Calculated properties

We ran RPBE ΔSCF on r²SCAN+rVV10 geometries on a surface Cu atom (bonded to H and 8 Cu; level with the adsorbate-free surface's top heavy atom; one of 6 alike) beside the adsorbed product of the step H2 → H* + H* (H2 dissociates at a bond to H) on clean (100) surface of copper (surface coverage 0.99 nm⁻²) (remark: the product may have lower forms) and found that its Cu 2p3/2 core-level binding energy (CLBE, Fermi-level reference, aligned to one measured peak) is 932.60 eV and its ΔBE(Cu 2p3/2) vs. the substrate peak is -0.21 eV.